Computed values

We ran GGA-PBEsol on a (001)-cut slab of Co3Pd2 (about 8 Å thick ({210} on the underlying cubic axes), with Ni for the outermost Pd) and found that its work function is 4.56 eV. When Co2Cu3(001) (Immm) (12.2 Å film) is calculated with GGA-PBEsol, the work function is 4.78 eV.